DFT results

Compound; Symmetry; Case; Theory; Remark; Result
WN₂; P-6m2; -; DFT-PBEsol; without LO-TO splitting; top zone-centre optical mode 1092 cm⁻¹
BaLu₂Se₄; Fd-3m; -; AM05; without LO-TO splitting; top zone-centre optical mode 198 cm⁻¹
BeCdGe₂P₄; I-4; -; DFT-HSE06; -; lowest zone-centre optic mode frequency (negative when imaginary) 97.04 cm⁻¹
MgHfPtZn; F-43m; +1.5% biaxial strain in the (001) plane, other dimensions held; HSE12s; -; "DOS within ~0.2 eV of E_F 0.391 states/eV per atom; ⟨v_F⟩ 5.163 10⁵ m/s; elastic strain energy 6.351 meV atom⁻¹; avg. in-plane stress (+ = tension) 3.785 GPa"